Simulation summary

Q: What does RPBE ΔSCF on r2SCAN+rVV10 geometries give for a surface Ta atom (bonded to 5 N, and to Si of the adsorbate; 0.5 Å below the adsorbate-free surface's top heavy atom) beside reacted SiI4 (split into I2Si (on Ta) and 2 × I (on Ta)) on bare cubic TaN(100), distorted (coverage 0.65 per nm²) (remark: its lab check passed, but had no case like this; the thin slab distorts; the surface is metastable, as it has a lower form; the slab is probably too thin, so it may be 0.4 eV off; other products may be lower)?
A: The ΔEB(Ta 4f7/2) relative to the substrate line is -0.48 eV.